Compound & Case & Functional & Remark & Result \\
\hline
CF$_2$O(ads) → CF$_2$(ads) + O(ads) on the Co(0001) surface & - & RPBE//rev-vdW-DF2 & - & E$_{TS}$ relative to the gas-phase reactant 1.07 eV \\
Ti-decorated Σ5 (210)[001] symmetric tilt GB in face-centred cubic Rh & dopant on Rh site, 3.1 dopant atoms/nm² & r2SCAN & - & minimum Ti-Rh distance 2.55 Å; Bader charge of the Ti solute 1.55 e; dilation normal to the GB plane relative to the clean GB 0.01 Å \\
reduced-density amorphous InGaZnO$_4$ (ρ = 4.75 g cm⁻³) & O atom (bonded to 2 In and 1 Zn; 3.53 Å from the defect) at interstitial H (charge -1; as a hydroxyl; nearest metals Ga at 2.5 Å, Zn at 2.5 Å, Ga at 2.9 Å, Zn at 2.9 Å and Zn at 3.2 Å) & LAK on r2SCAN geometries & such values missed their lab check; a learned potential made the glass; metals trap two of the electrons, and in HSE06 such forms are almost never as stable as charge +1; includes a lasting rearrangement of the glass & oxygen-17 quadrupolar coupling C_Q 4.79 MHz \\
gas-phase reaction SiCl(CH3)3 + SiH(NH2)3 → SiH(CH3)3 + SiCl(NH2)3 & second reactant: a molecular model of a hydride on nitride; surface modeled: silicon nitride & PW6B95-D3(BJ)//ωB97X-D3(BJ) & not checked against measurements & heat of reaction ΔH at 298 K -1.7 kJ mol⁻¹ \\